DFT results

We ran a fit to the RPA's screening (on r2SCAN's bands) on HgZn3Te4 (Pmn21) and found that its inverse screening length μ is 1.16 Å⁻¹.

When BRbS3 (P21/c, no. 14) is calculated with DFT-HSE06, the calculated E_g is 3.5 eV.